DFT results

We ran r²SCAN+rVV10 on monoclinic (P21/c) HfO2 with Ce on 12.5% of the cation sites (stress-free, one quasi-random Hf28Ce4O64 cell) and found that its ECN(Ce) is 6.7, its average bond length l_av of Ce is 2.251 angstrom, its ECN(Hf) is 6.7, its average bond length l_av of Hf is 2.132 angstrom, its ECN(O) is 3.4 and its average bond length l_av of O is 2.144 angstrom.
When one additional Sn atom in an amorphous SiOₓ network with x = 1.5 (defect charge 0, energetically preferred site of each cell, arithmetic mean over cells) is calculated with r2SCAN (remark: this method missed its lab check; the glass is a bond-switching model), the minimum interatomic distance to Sn is 2.33 angstrom.
When Pca2₁ HfO2 with an uncompensated oxygen-vacancy concentration of 3.12% of the O sublattice ((001) film, ε_biaxial = -2%, Hf32O62 per cell, monodomain, long axis ∥ x_1, P (vs. fluorite) along +x_3) is calculated with PBEsol (remark: not checked against measurements), the stiffness coefficient C11 is 445 GPa, the stiffness coefficient C22 is 390 GPa, the stiffness coefficient C33 is 393 GPa, the stiffness coefficient C23 is 143 GPa, the stiffness coefficient C13 is 140 GPa and the stiffness coefficient C12 is 196 GPa.
When MeNH2 adsorbed on bare Co(0001) (coverage 1.19 × 10¹⁴ cm⁻², molecular state) is calculated with r²SCAN+rVV10, the surface deformation energy is 0.13 eV, the molecular deformation energy on adsorption is 0.02 eV, the interaction energy between the deformed adsorbate and the deformed surface is -1.32 eV and the ΔE_c,nl on adsorption (nonlocal dispersion term) is -0.26 eV.
We ran harmonic transition-state theory on optB88-vdW//rev-vdW-DF2 on the reaction CH3NCH* → CH3N* + CH* on Al-terminated Al3Ta(110) (remark: the same calculation in rev-vdW-DF2 missed its lab check on barriers) and found that its log10(k_1/s⁻¹), forward step, T = 200 °C is 3.2, its log10(k_1/s⁻¹), forward step, T = 300 °C is 4.9, its log10(k_1/s⁻¹), forward step, T = 400 °C is 6.1 and its log₁₀(k_−1/s⁻¹), reverse step, per site with θ = 1 for each reacting adsorbate, T = 300 °C is -1.3.
When the reaction O-SiMe3* + Al2Me6 → O-Al2Me5* + SiMe4 (inhibitor's displacement; following O-H* + SiMe3(NMe2) → O-SiMe3* + HNMe2; the grafted Si is bonded to one O of the surface) on SiO2(101) surface (α-cristobalite) bearing 4.9 OH/nm² as single silanols (surface cell area 1.63 nm²) is calculated with HSE06-D3(BJ)//r²SCAN+rVV10 (remark: not checked against measurements), the binding energy before reaction (negative if bound) is -0.88 eV, the energy of reaction between isolated reactants and isolated products is -0.41 eV, the ΔE_rxn from the separated reactants to the separated products, at the most favourable site found is -0.79 eV, the energy of reaction from isolated reactants to adsorbed products, before any product desorbs is -1.00 eV and the energy of desorption of the gaseous product is 0.59 eV.
When GeH4 + HCOOH → GeH3OCHO + H2 (gas-phase protonolysis) is calculated with PW6B95-D3(BJ)//ωB97X-D3(BJ) (remark: the same calculation in ωB97M-V missed its lab check on activation energies), the activation enthalpy at 298 K relative to the separated reactants on the singlet surface is 149.1 kJ/mol.
We ran HSE06 on r²SCAN geometries on an O atom (bonded to 3 In and 1 Zn; 3.83 Å from the defect) at interstitial H (charge +1; as a hydroxyl; nearest metals Ga at 2.4 Å, In at 2.5 Å, Zn at 2.6 Å, In at 2.6 Å and Zn at 3.0 Å) in a-InGaZnO (In:Ga:Zn = 2:1:1) (remark: such values missed their lab check; a learned potential made the glass) and found that its electric quadrupole coupling constant C_Q of the O-17 nucleus is -2.45 MHz.